DFT results

compound; symmetry; functional; volume [Å^3/atom]
Al2 Cu1 Y2; C2/m, monoclinic; r²SCAN; 21.7
Ag1 F6 Fr1; R3̄m, rhombohedral; r²SCAN; 19.0
Ga1 Ge1 K1 S4; P2₁, monoclinic; r2SCAN+rVV10; 25.8
S1 Te2 Zr8; C2/m, monoclinic; r²SCAN; 22.2
Ba1 Co1 Cu1 O5 Y1; P4mm, tetragonal; r2SCAN+U; 12.7
Ag3 Br8 Hf1; C222, orthorhombic; r2SCAN+rVV10; 28.4
La4Pt3; R-3c; r²SCAN; 27.9
Ti2AuGa; Cmmm; r²SCAN; 16.3
CoRhF6; C2; r2SCAN+U; 11.8
Cu4 Er3 Si4; Immm, orthorhombic; r²SCAN; 16.3
Hf1 Pu3 Te8 Tl3; R3̄m, rhombohedral; r2SCAN+rVV10; 36.5
Am₃CmZr₄O₁₄; R3̄m, rhombohedral; r²SCAN; 13.8
Ca1 O6 Ti1 W1; P3̄1c, trigonal; r²SCAN; 12.6
Sc7CI12; R3; r2SCAN+rVV10; 31.0
B1 Te2 Y5; Pbam, orthorhombic; r2SCAN+rVV10; 26.4
Au2 Ba1 In3; C2/m, monoclinic; r²SCAN; 25.9